Task: estimate the BLYP result for the (111) surface of NaTl-type LiCd in Fd-3m (15.3 Å film).
Answer: WF 3.6 eV

Task: estimate the DFT-PBE result for Ca2P(11-20) in R-3m, #166 (6.2-Å-thick slab).
Answer: mean density of states in a window of roughly ±0.2 eV centred on E_F 0.578 states/eV per atom

Q: What does DFT (r2SCAN) give for InGaN2(11-20) in R-3m, #166 (6.3-Å-thick slab)?
A: The surface energy per unit area is 1.5 J m-2.

Task: estimate the DFT-PBE result for Cd2HgS2Se(11-20) in P3m1, #156 (4.3-Å-thick slab).
Answer: electron affinity χ 4.1 eV